First-principles data

[PET-OMAD-S (machine-learned potential)] ordered MgGe0.5Si0.5N2 (I-4, #82): second-order elastic constant C44 = 142.7 GPa, Poisson's ratio (Voigt–Reuss–Hill average) = 0.278, longitudinal wave speed cL in a polycrystal = 8.494 km s⁻¹, vt (polycrystal) = 4.711 km s⁻¹, Debye characteristic temperature from elastic data = 698.4 K